| compound | system | method | remark | desorption energy of the gaseous product [eV] |
|---|---|---|---|---|
| α-cristobalite SiO2(101) with 4.9 single Si-OH groups per nm² | etch step (*O)2(*S)SiF + HF(g) + H2O(g) → (*O)(*S)SiF2 + *OH + H2O(g) (HF breaking the Si-O back bond, with H2O as the proton's relay; S in place of one of the site's O neighbours), surface unit cell of 1.63 nm² | ωB97M-V//r²SCAN+rVV10 with a CCSD(T) cluster correction | not checked against measurements; a better way to the gas may need less | 0.37 |
| Si(001) surface with a 2×1 surface unit cell and Cl termination | reaction SiH4(g) + Cl* → SiH3* + HCl(g) (exchange with a surface group; the two bonds swap partners) at a surface Ge atom next to Ge, surface cell area 2.36 nm² | RPBE//r²SCAN+rVV10 | not checked against measurements; includes a rearrangement after desorption; other bonds change too | -0.90 |
| otherwise clean Si(001)-2×1, calculated in a cell of four dimers | reaction H* + H* → H2(g) (recombinative desorption) at neighbouring atoms of two dimers in one row (Si-H and Si-H), 1.18 nm² cell | HSE06-D3(BJ)//r²SCAN+rVV10 | not checked against measurements; a bare dimer is flat rather than buckled in some state; a state with two lone dangling bonds may have a lower, spin-polarized form; includes a rearrangement after desorption | -0.23 |